First-principles data

Within BEEF-vdW, the (11-20) surface of HfZrCN (P3m1) (4.8 Å film) is found to have a calculated band gap of 0.00 eV.
the (100) TiIrAu surface (C2/m, monoclinic) (slab thickness = 17.4 Å) was studied in HSE06, where its calculated band gap equals 0.00 eV.
Pb substituting for Ge in Ge3Si3N8 (P-6) (1 in 6) was studied in HSE06, where its calculated largest eigenvalue gap in the neighborhood of the Fermi level equals 3.736 eV and its calculated energy of the lowest unoccupied state relative to the highest occupied state equals 3.736 eV.
Within PBEsol+DMFT, CrIr₃ (Pmmn, orthorhombic) is found to have a calculated band gap of 0.00 eV.
Within r²SCAN, Ti₅Mo (Cmmm, orthorhombic) is found to have a volume of 16.9 Å³ per atom.
Within r²SCAN, gallium replacing manganese in Ca₂MnSe₃ (Cmcm, orthorhombic) (1/6 substitution) is found to have an energy of substitution of 1.40 eV.
the (001) rock-salt indium monoselenide surface (Fm3̄m, cubic) (slab thickness = 8.7 Å) was studied in vdW-DF-cx (remark: doubtful: it includes the strain energy of another functional's geometry), where its surface energy γ equals 0.42 J/m².
Hf₂Ti₂Al₃ (Cmmm, orthorhombic) was studied in r²SCAN, where its density of states within about 0.4 eV of the Fermi energy equals 0.543 states/eV per atom.
A neutral H interstitial in Si9C (I-4) (30-atom cell) was studied in vdW-DF, where its calculated largest eigenvalue gap in the neighborhood of the Fermi level equals 0.952 eV and its calculated energy of the lowest unoccupied state relative to the highest occupied state equals 0.000 eV.
LaRhBN (P4/nmm) was studied in HSE06, where its calculated band gap equals 0.00 eV.
Within HSE06, a neutral vacancy on the bromine sublattice (site 3 of 4) in technetium tribromide (Pmmn, orthorhombic) (Br-rich limit, 32-atom supercell) (remark: doubtful: it includes the strain energy of another functional's geometry) is found to have a defect formation enthalpy ΔHf of 2.35 eV.
CaZn₂Al₂ (P4/nmm, tetragonal) was studied in PET-OMat-S (machine-learned potential) (remark: without LO-TO splitting), where its ω_max(Γ) equals 304 1/cm.
A neutral platinum-on-zinc antisite (9-fold site) in Y₂PtZn₅ (P2₁/m, monoclinic) (32 atoms per supercell, pure elements as reference) was studied in SOGGA11 (remark: doubtful: it includes the strain energy of another functional's geometry), where its defect formation enthalpy ΔHf equals -1.13 eV.
the (110) Mg₃La₄Sc surface (P4/mmm, tetragonal) (slab thickness = 5.5 Å) was studied in r²SCAN, where its surface energy γ equals 0.84 J/m².
Within r2SCAN+D3(BJ), a neutral vacancy on the sulfur sublattice (site 6 of 8) in VMo₂TaS₈ (P3m1, trigonal) (supercell of 36 atoms) is found to have a density of states within about 0.4 eV of the Fermi energy of 0.229 states/eV per atom and a largest local magnetic moment (spin contribution) of 0.973 Bohr magnetons.
HfAuAg (P4/mmm) was studied in SOGGA (remark: doubtful: it includes the strain energy of another functional's geometry), where its formation energy from the elements equals -0.34 eV per atom.